DFT results

compound & space group & case & method & remark & result \\
\hline
MnFe$_5$Al$_6$ & C2/m & - & r²SCAN & - & net magnetic moment μ 0.0 μB/atom \\
Ca$_2$Rh$_3$Si$_5$ & C2/c & (010) face & r²SCAN & - & surface energy 1.3 J m-2 \\
Hf$_2$AlSi$_2$ & Immm & (010) face & r²SCAN & - & E$_{vac}$ − E$_F$ 4.4 eV \\
Zr2CuGe4 & Cmcm & - & r²SCAN+rVV10 & - & elongation of the crystal's equilibrium form 1.07; flatness of the equilibrium crystal shape 1.04; percentage area of the main crystallographic form in the equilibrium habit 25 %; average surface energy of the equilibrium crystal shape 1.676 J m-2; formation energy ΔE$_f$ for a 5 nm crystallite -0.369 eV per atom; Wulff crystal sphericity 0.95 \\
Cs2SnGe3O9 & P63/m & - & HSE & - & calculated direct band gap 4.86 eV; calculated band gap including spin-orbit coupling 4.68 eV; calculated density 5.05 g/cm³; energy relative to competing phases -41 meV per atom \\
Au$_4$Sn & C2/m & - & r²SCAN+rVV10 & - & formation energy 0.0 eV per atom \\
Nd$_2$Mo$_3$O$_{12}$ & Pbcn & - & r²SCAN & 4f moments left out & net magnetic moment μ 0.0 μB/atom \\
SrZn3Ga & I-4m2 & - & r²SCAN & - & calculated bandgap energy 0.0 eV \\